DFT results

formula  space group  functional  remark  result
Na₂PtO₂(010) on top of Ge(110), fit 2  -  r²SCAN+rVV10 with HSE06 band edges  -  hole barrier from the film into the substrate -1.77 eV; electron barrier from the substrate into the film 0.743 eV
Hf₂Si(001)/Cu(100)  -  r²SCAN+rVV10  -  ideal work of separation (W_sep) 3.67 J m⁻²; minimum interfacial distance 2.59 angstrom; work function difference (film minus the substrate) -0.156 eV
MgS0.5625Se0.4375/ZnS0.5Te0.5 on ZnSe(001)  -  HSE06 with spin–orbit coupling  -  electron barrier from the first layer into the second layer -0.0495 eV; hole barrier from the first layer into the second layer -1.64 eV; calculated energy gap of the first layer 3.84 eV; calculated energy gap of the second layer 2.15 eV
CaCN₂(011̄2)/PrN(100)  -  r²SCAN+rVV10  -  ideal work of separation (W_sep) 0.899 J m⁻²; minimum interfacial distance 2.63 angstrom; interface dipole potential -0.166 eV
MoB₂(011̄2)/Bi₂Ru₂O₇(111)  -  r²SCAN+rVV10  -  ideal work of separation (W_sep) 2.68 J m⁻²; minimum interfacial distance 1.41 angstrom; work function difference (film minus the substrate) -0.601 eV
Pm-3n V3Sn(110) on I-42d CuInSe2(110)  -  r²SCAN+rVV10 with HSE06 band edges  this method failed a lab check: a barrier's change between two metals on one substrate  φBn 0.223 eV; φBp 0.519 eV
Ag(111)/AgAlTe₂(110), fit 2  -  r²SCAN+rVV10  this method failed a lab check: work of separation  ideal work of separation (W_sep) 0.989 J m⁻²
CuTe(001)/6H SiC(0001)B  -  r²SCAN+rVV10  -  minimum interfacial distance 2.64 angstrom; interface dipole potential -0.610 eV
Fe(110) on BiOCl(001) (matlockite structure)  -  r²SCAN+rVV10  -  interface spacing 2.19 angstrom
Ba₃V₂O₈(011̄2) on top of Bi₂SiO₅(100)  -  r²SCAN+rVV10 with HSE06 band edges  -  hole barrier from the film into the substrate -0.163 eV; electron barrier from the substrate into the film 1.44 eV
BAs(110) on top of YScO₃(001)  -  r²SCAN+rVV10 with HSE06 band edges  -  hole barrier from the film into the substrate 4.79 eV; electron barrier from the substrate into the film 0.240 eV
PbZr0.75Ti0.25O3/Sr0.5Pb0.5Zr0.75Ti0.25O3 on PbZr0.75Ti0.25O3(001)  -  a dielectric-dependent hybrid with spin–orbit coupling  this method failed a lab check: barrier for electrons  electron barrier from the first layer into the second layer 0.165 eV
R-3m GeSb2Te4(0001) on I-42d CuBSe2(110)  -  r²SCAN+rVV10 with HSE06 band edges  -  hole barrier from the film into the substrate 0.914 eV; electron barrier from the substrate into the film -1.20 eV
BaO(100)/CaZrO₃(010)  -  r²SCAN+rVV10  -  ideal work of separation (W_sep) 2.56 J m⁻²; minimum interfacial distance 2.16 angstrom; interface dipole potential -2.27 eV
TmAu(100)/IrP₃(100)  -  r²SCAN+rVV10  this method failed a lab check: work of separation  ideal work of separation (W_sep) 3.83 J m⁻²
BaS₃(100)/MoSe₂(0001)  -  r²SCAN+rVV10  -  ideal work of separation (W_sep) 0.252 J m⁻²; minimum interfacial distance 3.06 angstrom; interface dipole potential -0.0317 eV
YH₂(111)/CdTe(111)B, fit 2  -  r²SCAN+rVV10  -  minimum interfacial distance 2.65 angstrom; interface dipole potential -1.94 eV
MgS  F4̄3m  r²SCAN+rVV10  -  energy released on reaction with solid magnesium 0.00 eV per Mg atom; weight gain in the first step of magnesium uptake 0.0 %
L12 YAl₃  -  r²SCAN+rVV10  -  work of adhesion to the MgO(001) surface from r2SCAN with the rVV10 van der Waals correction 1.18 J m⁻²; wetting ratio with the (001) surface of MgO calculated using r2SCAN with rVV10 nonlocal correlation 0.41
hexagonal BN(0001) on top of InGaSb₂(100) [zincblende (110)]  -  r²SCAN+rVV10 with HSE06 band edges  -  hole barrier from the film into the substrate -2.58 eV
CdRu on top of amorphous HfO₂  -  r2SCAN  a learned potential made the glass  work function Φ of the detached electrode 3.85 eV; unrelaxed work of separation 0.662 J m⁻²
RuAl(110) contact on AlAsO₄(011̄2)  -  r²SCAN+rVV10 with HSE06 band edges  this method failed a lab check: a barrier's change between two metals on one substrate  φBn 1.48 eV; φBp 4.75 eV
Sc3Bi on amorphous Al2O3  -  r²SCAN with HSE06 band edges  a learned potential made the glass; doubtful  φBp 5.09 eV
Cu₂SiS₃(010) on top of hexagonal MoTe₂(0001), fit 2  -  r²SCAN+rVV10 with HSE06 band edges  -  hole barrier from the film into the substrate -0.925 eV; electron barrier from the substrate into the film 0.373 eV